Simulation summary

| Crystal | Symmetry | Case | Functional | Remark | Isotropic ¹¹⁵In hyperfine coupling a [MHz] | Axial ¹¹⁵In hyperfine coupling b (A∥ = a + 2b) [MHz] |
|---|---|---|---|---|---|---|
| monoclinic HfO2 | P21/c | In on Hf's site next to In on Hf's site, charge -1, spin 1/2, about C1 symmetry, nucleus: In with 7 O at 2.11 to 2.31 Å, part of the defect, 2.19 Å from the atom with the most spin, mean of 2 alike | HSE | this charge is never the stable one; the isotropic part lacks core polarization | -69.9 | -1.36 |